DFT results

Compound & Space group & Functional & Distance to the next valence band [eV] \\
\hline
Fr2KLaF6 & Fm-3m & DFT (r2SCAN) & 0.00 \\
triclinic BaHgP2O7 & P-1, no. 2 & DFT (r2SCAN) & 0.01 \\
BaScNpO6 & P-31c & DFT (r2SCAN) & 0.00 \\
orthorhombic Fr5NbO4F2 & Amm2, no. 38 & r2SCAN+rVV10 & 0.00 \\
monoclinic CsSnICl2 & P21/m, no. 11 & r2SCAN+rVV10 & 0.00 \\
K3SmSi2O7 & P63/mcm & DFT (r2SCAN) & 0.00 \\
Li2GeBr4 & Fdd2 & r2SCAN+rVV10 & 0.75 \\
trigonal ordered Sr0.5Ca0.5AgP & P-3m1, no. 164 & DFT (r2SCAN) & 0.00 \\
Ag2CuPSe4 & I-4 & DFT (r2SCAN) & 0.00 \\
orthorhombic ordered Cd0.2Zn0.8Te0.8Se0.2 & Imm2, no. 44 & r2SCAN+rVV10 & 0.00 \\
LuMoO4Cl & P-1 & DFT (r2SCAN) & 0.12 \\
triclinic C18H28Br2 & P-1, no. 2 & r2SCAN+rVV10 & 0.48 \\